compound & space group & case & functional & electron affinity [eV] \\
\hline
NaLiGa$_{2}$Te$_{4}$ & I$\bar{4}$, no. 82 & (100) surface, 6.8 Å film & HSE06@PBE & 3.48 \\